Computed values

orthorhombic Zr2CuB2 (Cmmm), on the lattice of Ti2CuB2 / GGA-PBEsol / density of states within about 0.2 eV of the Fermi energy 0.450 states/eV per atom / free-carrier plasma energy averaged over all directions 4.790 eV / direction-averaged ρλ 10.89 10⁻¹⁶ Ω m²
orthorhombic Hf2TaNbGe2 (Immm), +1.5% shear strain between [001] and [010] / r²SCAN / density of states within about 0.2 eV of the Fermi energy 0.404 states/eV per atom / total energy per atom referenced to zero strain 1.065 meV/atom / τ_shear 1.244 GPa
tetragonal LaPdMnGe2 (I-4m2), at 20 GPa / WC / density of states within about 0.2 eV of the Fermi energy 0.799 states/eV per atom / spin polarization ratio near the Fermi energy -2.87 % / maximum spin magnetic moment on a single atom 2.689 μ_B
monoclinic Ca2HfNbSb4 (P2/m) / HSE06 / density of states within about 0.2 eV of the Fermi energy 0.408 states/eV per atom